DFT results

* β-Cu2P2O7 in C2/m, +0.5% biaxial strain in the (100) plane: PBE+U+D3(BJ) (remark: not the ground state) net magnetic moment μ 0.18 Bohr magnetons per atom
* Ti2Si3C3Sn2 in P3m1: GGA-PBEsol net magnetic moment μ 0.07 Bohr magnetons per atom